CeCuSn in P63/mmc was studied in r²SCAN, where its mean ε2 over 800–2500 nm (interband only, no Drude term) equals 26.
Ni3Pt2 in R-3m was studied in r²SCAN, where its mean ε2 over 800–2500 nm (interband only, no Drude term) equals 53.